Calculations on MgCa$_{12}$O$_{13}$ (space group R-3) with r²SCAN+rVV10 yield a magnetization M of 0.0 μ_B/atom.

With r²SCAN+rVV10, we obtain for RuNiBaAs$_{2}$ (space group P4/nmm) a magnetization M of 0.0 μ_B/atom.

With r²SCAN+rVV10, we obtain for Th3N3H2 (space group R3m) a magnetization M of 0.1 μ_B/atom.

With DFT-r2SCAN, we obtain for LuIrGe2 (space group Immm) a magnetization M of 0.0 μ_B/atom.

Calculations on Bi$_{2}$S$_{3}$O$_{12}$ (space group R-3) with DFT-r2SCAN yield a magnetization M of 0.0 μ_B/atom.

Calculations on HfBrCl (space group R3m) with HSE06+D3 yield a magnetization M of 0.0 μ_B/atom.

With DFT-PBE, we obtain for Mg$_{3}$Sc (space group I-43m) a magnetization M of 0.0 μ_B/atom.

Calculations on Ga$_{2}$BaO$_{4}$ (space group P6$_{3}$22) with DFT-r2SCAN yield a magnetization M of 0.0 μ_B/atom.